DFT results

formula & symmetry & case & method & remark & net spin moment of the cell [μB] & largest spin moment on one atom [μB] \\
\hline
In4PAs3 & Amm2 & Sn substituting for As (site 2 of 2), 8.33% Sn & r2SCAN & doubtful & 0.168 & 0.033 \\
B1 CsCl & - & neutral point defect V$_{Cl}$, periodic cell with 32 atoms & PBEsol & - & 1 & 0.009 \\
ScInN2 & P3m1 & neutral N interstitial, 36-atom cell & LDA & - & 1 & 0.364 \\
ordered Mg$_{0.5}$Zn$_{0.5}$O & P$\bar{4}$m2 & neutral point defect V$_{Mg}$, periodic cell with 32 atoms & PBE & - & 2 & 0.277 \\